Calculated properties

| formula | symmetry | case | functional | remark | result |
|---|---|---|---|---|---|
| amorphous In-Ga-Zn oxide (In:Ga:Zn = 3:1:2) | - | O atom (bonded to 2 In and 2 Zn; 3.90 Å from the defect) at interstitial H (charge -1; as H on metal; nearest metals In at 1.8 Å, Zn at 2.0 Å, Ga at 2.7 Å, In at 2.8 Å and Zn at 2.9 Å) | r2SCAN | not checked against measurements; a learned potential made the glass; usually not the lowest form at this charge; includes a lasting rearrangement of the glass; without the cell's charged background, about 0.2 eV higher per unit of positive charge; with the core hole its sign may differ | initial-state O 1s core-level shift (CLS) from the mean O binding energy in the defect-free film -0.10 eV; initial-state contribution to the O 1s binding energy shift, referenced to the same atom with no defect present -0.07 eV |
| OH/H-terminated Si0.5Ge0.5(100) (OH on Si and H on Ge of each dimer, alternating sides along the row) | - | S atom (in F4S, which has no bond to the surface; bonded to 4 F) of reacted SF6 (split into F4S (with no bond to the surface) and 2 × F (on Si)), coverage 0.82 per nm² | r2SCAN ΔSCF on r2SCAN+rVV10 geometries | not checked against measurements; one random arrangement of the alloy; other products may be lower; less sure, as electrons probably drifted into a level that the hole pulls down; a charge-transfer final state, so the main line may lie higher | EB(S 2p3/2) − EB(S 2p3/2 of S bonded to 6 F in gas-phase SF6) -6.57 eV; core-hole screening part of the S 2p3/2 CLS relative to S coordinated to 6 F in an isolated SF6 molecule -3.07 eV |
| SiO2 on (001) silicon | - | Si dangling bond (backed by three Si) (charge 0; spin moment 1 μB; 0.8 Å into the Si from the interface; nearest its centre are Si at 0.0 Å, Si at 2.3 Å and Si at 2.3 Å) in a stack | PBEsol on HSE06 geometries | atoms' shifts narrowly missed their lab check; one small model of the interface | initial-state Si 2p BE with the defect minus that without it, for one atom 3.6 Å from the defect center 0.04 eV; initial-state O 1s BE with the defect minus that without it, for one atom 3.7 Å from the defect center 0.01 eV; initial-state O 1s BE with the defect minus that without it, for one atom 3.8 Å from the defect center -0.02 eV; initial-state Si 2p BE with the defect minus that without it, for one atom 3.8 Å from the defect center 0.02 eV; defect-induced initial-state Si 2p binding-energy shift averaged over 2 atoms 3.9 Å from the defect center -0.01 eV; initial-state O 1s BE with the defect minus that without it, for one atom 3.9 Å from the defect center 0.00 eV |
| bare a-HfO2 | - | reaction HfCl4 → HfCl3* + Cl* (dissociative adsorption), 1.19 nm² cell | RPBE//r2SCAN+rVV10 | r2SCAN+rVV10 missed its lab check on barriers; a higher saddle may lie on the way; a lower path may exist; one patch of a glass that a learned potential made | intrinsic activation energy (adsorbed state to transition state) 1.35 eV |
| tantalum carbide | Fm-3m, #225 | free-standing wire, 0.62 nm across and running along [100],, 12 atoms per repeat, as Ta6C6 | RPBE on rescaled r2SCAN geometries | this method missed its lab check on elements' work functions | Φ 3.26 eV |
| amorphous In-Ga-Zn-O (In:Ga:Zn = 3:1:1) | - | O atom (neighbours Ga at 1.83 Å (which has 4 O), Zn at 1.93 Å (4 O), In at 2.16 Å (5 O)), defect-free, quenched sample 6, 1 eV broadening, energy scale calibrated to ZnO's measured peak | LAK with a full core hole on r2SCAN geometries | such values missed their lab check; a learned potential made the glass | photon energy at which the O K-edge absorption cross section first reaches 0.25 Mb 531.77 eV; center of gravity of the O K-edge absorption from 528 to 548 eV 538.70 eV; O K-edge XANES peak energy (peak 1 of 2) 534.3 eV; O K-edge photoabsorption peak location (no. 2 of 2) 538.1 eV |
| a-SiO2 (4.1 OH/nm²) | - | band of the O-C stretch of CH2 bonded to C and O (mixed with the C-C stretch of CH3 bonded to C; one mode per cell) at the reacting site after the step O-H* + SiMe3(OEt) → O-SiMe2(OEt)* + CH4, 1.5 nm² cell | PBEsol | not checked against measurements; one small patch, and a learned potential made the glass; the product may have lower forms | infrared intensity per cell for polarization perpendicular to the surface 0.5 km/mol |
| isolated Ca atom on substrate-free 1H-WS2 single layer with a same-side S vacancy pair on nearest-neighbour sites of the upper face | - | where it lands from below | r2SCAN+rVV10 | this method missed its lab check | atom height above the monolayer mid-plane -2.52 angstrom |
| alpha-Al2O3 | R-3c | Si on Al's site next to Si on Al's site, charge -1, spin 1/2, about C3 symmetry, nucleus: Al with 6 O at 1.89 to 1.97 Å, 2.85 Å from the atom with the most spin | PBEsol on HSE06 geometries | this charge is never the stable one; the isotropic part lacks core polarization | isotropic hyperfine parameter a for ²⁷Al 9.41 MHz; ²⁷Al anisotropic hyperfine constant b (A∥ = a + 2b) 4.08 MHz |
| gaseous GeH2I | - | name: iodogermyl radical | G0W0@ωB97X-D3(BJ)//ωB97X-D3(BJ) | not checked against measurements | EB of occupied level 1 (numbered from the HOMO, degenerate levels grouped) 8.6 eV; EB of occupied level 2 (numbered from the HOMO, degenerate levels grouped) 10.0 eV; EB of occupied level 3 (numbered from the HOMO, degenerate levels grouped) 10.6 eV; EB of occupied level 4 (numbered from the HOMO, degenerate levels grouped) 11.6 eV; EB of occupied level 5 (numbered from the HOMO, degenerate levels grouped) 12.0 eV; EB of occupied level 6 (numbered from the HOMO, degenerate levels grouped) 12.8 eV |
| otherwise bare GaP(110) | - | reaction Ga(CH3)2* → GaCH3* + CH3(g) (desorption of a radical) at a surface P atom, 1.25 nm² cell | r2SCAN+rVV10 | not checked against measurements | desorption energy 2.61 eV |
| gas-phase abstraction Sc(MeCp)3 + OH → Sc(cyclo[C(CH2)CHCHCHCH])(MeCp)2 + H2O | - | - | ωB97X-D3(BJ) | - | doublet TS entropy relative to isolated reactants (T = 298 K, p = 1 bar) -156.2 J/(mol K); ZPE contribution to ΔH‡ relative to the separated reactants on the doublet surface -3.3 kJ mol⁻¹ |
| adsorbed MoO2Br2 on Si-terminated Mo5Si3(110) | - | - | rev-vdW-DF2 | this method missed its lab check on binding energies | ΔG_ads (harmonic approximation, 200 °C, 10 Pa) -1.43 eV; ΔG_ads (harmonic approximation, 300 °C, 10 Pa) -1.12 eV; ΔG_ads (harmonic approximation, 400 °C, 10 Pa) -0.82 eV |
| aqueous reaction H3PO4 + Y(OH)2(OYF2(H2O))(H2O) → YF2(OP(O)(OH)2)(H2O) + Y(OH)3(H2O) | - | undissociated molecules at 1 mol/L in pure water, no explicit solvent | DLPNO-CCSD(T)/CBS//B3LYP-D4 plus ωB97M-V/SMD solvation | checked against only a few measurements | ΔG_rxn at 25 °C -27.0 kJ mol⁻¹ |
| Hf0.5Zr0.5O2 in the tetragonal P42/nmc phase with 12.5% titanium substitution on the cation sublattice | - | clamped to the polar phase's (001) plane at -2% biaxial strain, in its own lowest orientation, one quasi-random Hf14Zr14Ti4O64 cell | PBEsol | the same calculation in r2SCAN+rVV10 missed its lab check; the tetragonal cell is distorted, and is tetragonal only on average | mean strain-clamped static permittivity, electronic plus ionic 34.1; static εr normal to the film (constant strain, C4 axis along the film normal) 21.1; lowest principal low-frequency permittivity at constant strain, electronic plus ionic 20.9; intermediate principal component of the static permittivity tensor (clamped) 34.1; highest principal static k value at fixed strain 47.2 |
| AlN (10-10) facet with one Al–NH2 bond per top Al and one N–H bond per top N | - | reaction N-AlH2(NEtMe2)* + NH3 → N-AlH(NH2)(NEtMe2)* + H2 (co-reactant's ligand exchange; following N-H* + AlH3(NEtMe2) → N-AlH2(NEtMe2)* + H2; the grafted Al is bonded to one N and two NH2 of the surface), 0.93 nm² cell | rev-vdW-DF2//r2SCAN+rVV10 | r2SCAN+rVV10 missed its lab check on barriers; a ligand had already left the adsorbed group, unlike in the equation; the reference surface relaxed to a lower form; the starting fragment isn't quite the equation's | intrinsic activation energy (adsorbed state to transition state) 0.59 eV; energy of the activated complex with the isolated reactants taken as zero 0.27 eV; reverse energy barrier from the product state before desorption 0.99 eV; effective activation barrier E_eff (maximum height of any state above any preceding state, desorption included) 0.59 eV |
| Au/Ru(0001) (single adatom, 1.5% biaxial compression) | - | - | transition-state theory on PBEsol with r2SCAN+rVV10's prefactor | not checked against measurements; only a scale, as the barrier is under 3 kT | single-path hopping rate in the most favorable direction at 250 °C 9.2e+10 s⁻¹; single-path hopping rate in the most favorable direction at 400 °C 1.6e+11 s⁻¹ |
| bare β-Ga2O3(010) | - | ordered monolayer of the thiol C6H6S (R-SH → RS* + H*, R = phenyl, H* on a surface anion), 2.91 molecules per nm², 2 per cell | BEEF-vdW on rev-vdW-DF2 geometries | not checked against measurements; the uncoated surface has a lower, rebuilt form | monolayer formation energy per molecule from the uncoated substrate and the vapor (negative values favorable) -2.07 eV |
| zincblende gallium arsenide | F-43m, #216 | V_As–Si_Ga complex, charge +1, spin 1/2, about Cs symmetry, nucleus: Ga with 4 As at 2.44 to 2.49 Å, 4.04 Å from the atom with the most spin | r2SCAN on HSE06 geometries | this charge is never the stable one | spin density integrated over the atom's Voronoi cell 0.025 electrons |
| chlorinated rutile TiO2(110), with 2.6 terminal Cl and 2.6 bridging Cl per nm² | - | O atom (bonded to Ru; one of 2 alike) of intact adsorbed RuO4, coverage 0.87 per nm² | PBEsol ΔSCF on r2SCAN+rVV10 geometries | its lab check passed, but had no case like this; less sure, as electrons probably drifted into a level that the hole pulls down | O 1s core-level binding energy (CLBE, from the surface's pre-adsorption vacuum level, aligned to one measured peak) 537.95 eV; O 1s chemical shift referenced to the substrate's own O 1s line 1.42 eV |
| amorphous gallium zinc oxide with an atomic Ga:Zn ratio of 1:5 | - | Zn atom (bonded to 5 O; 2.80 Å from the defect) at an O vacancy with one H 2.1 Å away (charge -1; as H on metal; the missing O was bonded to 1 Ga and 2 Zn; the metals nearest to the vacant site are Ga at 1.4 Å, Zn at 1.7 Å, Zn at 1.7 Å, Zn at 2.9 Å and Ga at 3.2 Å) | HSE06 on r2SCAN geometries | such values missed their lab check; a learned potential made the glass; metals trap two of the electrons, and in HSE06 such forms are almost never as stable as charge +1 | ⁶⁷Zn NMR quadrupolar coupling parameter C_Q 20.1 MHz |
| C at interstitial positions of the Σ5 (310)[001] symmetric tilt grain boundary in fcc Cu | - | one C atom per 0.20 nm² of boundary, pulled along its normal at 0 K with the lateral lattice held, 40-site bicrystal 3.6 Å across at its narrowest with boundaries 12 Å apart | PBEsol | not checked against measurements; too small to tell from the scatter between runs | gain in theoretical tensile strength over the clean boundary (negative if weakened) -7.4 % |
| TaN | P-6m2 | cleavage through a sheet of Mo on Ta sites in the (10-10) plane, WC-type structure, 2.95 Mo per nm² or 1 per 4 primitive cells of the plane, neutral cell, cut between atomic planes 1.70 Å apart, with N outermost on one side and Ta on the other | r2SCAN | r2SCAN probably overstates the clean faces' magnetism | energy per unit area to pull the two half-crystals rigidly apart by 0.25 Å 0.685 J/m²; energy per unit area to pull the two half-crystals rigidly apart by 0.45 Å 1.764 J/m²; energy per unit area to pull the two half-crystals rigidly apart by 0.65 Å 2.902 J/m²; energy per unit area to pull the two half-crystals rigidly apart by 0.9 Å 4.111 J/m²; energy per unit area to pull the two half-crystals rigidly apart by 1.4 Å 5.573 J/m²; energy per unit area to pull the two half-crystals rigidly apart by 2.2 Å 6.000 J/m² |
| vapor-phase conversion of Ta(CH3O)5 and SiH2Cl2 into Ta(CH3O)4Cl and SiH2ClOCH3 by exchange of ligands | - | - | PW6B95-D3(BJ)//ωB97X-D3(BJ) | not checked against measurements | singlet TS enthalpy at 298 K with respect to the isolated reactants (step 2 of 2) -40.6 kJ mol⁻¹ |
| Ta(CH3)3Cl2* → Ta(CH3)3Cl* + Cl* on Al-terminated Al3Ta(110) with 17.2 Al/nm² preadsorbed | - | 1.4 nm² cell | optB88-vdW//rev-vdW-DF2 | the same calculation in rev-vdW-DF2 missed its lab check on clean surfaces' barriers | Ea from the adsorbed reactant 0.32 eV; apparent activation energy relative to the gas-phase reactant -0.29 eV |
| the reaction MoF6* → MoF5* + F* on Si-terminated tetragonal MoSi2(112) precovered with 4.8 I per nm² | - | 1.24 nm² cell | harmonic transition-state theory on rev-vdW-DF2 | this method missed its lab check on clean surfaces' barriers; the surface itself rearranges; the layer rearranges into a higher form than its reference, and a lower one may exist; a ligand has nearly left the adsorbed molecule; may be too fast, as any rise to the separated fragments isn't counted | log₁₀ of the forward rate constant kf (s⁻¹) at 200 °C 10.0; log₁₀ of the forward rate constant kf (s⁻¹) at 300 °C 10.5; log₁₀ of the forward rate constant kf (s⁻¹) at 400 °C 10.8 |
| INT2 for aqueous NH3-assisted Si–N hydrolysis of the Si3N4 model cluster Si(OH)3-NHSi(OH)3 | - | 3 further explicit waters, etchant at 1 mol/L, associative path; at this point: adduct | B3LYP-D4/C-PCM | - | Si–N distance to the leaving group 2.071 angstrom |
| ZnO (P63mc) with V on 2.78% of the Zn sites (1.2×10²¹ cm⁻³) | - | periodic array of neutral dopants, at the undoped r2SCAN lattice, no spin-orbit coupling | TASK on r2SCAN geometries | the same calculation in HSE06 missed its lab check | ΔEBM (pristine host, rigid-band model, equal electron density) 1.281 eV; optical mass m_opt of the unperturbed host bands filled to the same electron concentration 0.460 m₀; unscreened plasmon energy of the undoped host at matched electron density in the rigid-band approximation (RBA) 1.88 eV |
| splitting of H2* into 2 H* on Si-terminated tetragonal WSi2(112) with Cl precoverage of 8.0 per nm² | - | 1.24 nm² cell | optB88-vdW//rev-vdW-DF2 | the same calculation in rev-vdW-DF2 missed its lab check on clean surfaces' barriers; the layer has a lower arrangement that the search missed; the surface itself rearranges; may include a further rebuilding of the surface; the saddle is mainly another motion than the bond's breaking; it binds differently on the clean surface | change in transition-state energy from the clean surface, with both energies relative to the gas 0.04 eV |
| Ga-Sb bond breaking by H3PO4(aq) in GaSb modeled as a GaCl2(H2O)-SbH2 cluster | - | 3 further explicit waters, etchant at 1 mol/L, a path on which the metal first binds the new group | ωB97M-V/SMD//B3LYP-D4 | this method missed its lab check; the change with temperature is unreliable; the metal has fewer neighbors than in many solids, so may react far more easily than its film; the metal may hold too few waters; ωB97M-V's barriers on metals are below measured ones | Gibbs energy of activation at 80 °C taken as the largest increase from the reactants or any preceding minimum 85.0 kJ mol⁻¹; log10 of the per-bond transition state theory rate in s⁻¹ at 80 °C in 1 M etchant 0.3; Gibbs energy of activation at 160 °C taken as the largest increase from the reactants or any preceding minimum 100.9 kJ mol⁻¹; log10 of the per-bond transition state theory rate in s⁻¹ at 160 °C in 1 M etchant 0.8 |
| amorphous In-Ga-Zn-O (In:Ga:Zn = 2:1:2) | - | nearest metal to an H on metal at an O vacancy holding two H (charge 0) | r2SCAN ΔSCF | not checked against measurements; a learned potential made the glass; some sites include a lasting rearrangement of the glass | average In 3d binding energy shift for 7 sites occupied by In, with respect to the In average in the defect-free film -0.08 eV; minimum In 3d core-level binding-energy shift over 7 In sites (relative to the In mean in the defect-free film) -0.35 eV; shift in In 3d core-electron binding energy (ΔCEBE) from the In average of the film without defects, maximum of 7 indium sites 0.14 eV; 1-sigma scatter of the In 3d core-electron binding energy shift (ΔCEBE) across 7 sites where the atom concerned is indium 0.15 eV |
| amorphous gallium zinc oxide with an atomic Ga:Zn ratio of 2:1 | - | O atom (bonded to 2 Ga and 1 Zn; to 2 Ga and 2 Zn without the defect; 2.99 Å from the defect) at an O vacancy holding one H (charge +1; as H on metal; the missing O was bonded to 2 Ga and 2 Zn; nearest metals Ga at 1.7 Å, Ga at 2.2 Å, Zn at 2.5 Å, Zn at 2.5 Å and Zn at 2.9 Å) | LAK on r2SCAN geometries | such values missed their lab check; a learned potential made the glass | oxygen-17 quadrupolar coupling C_Q 3.08 MHz |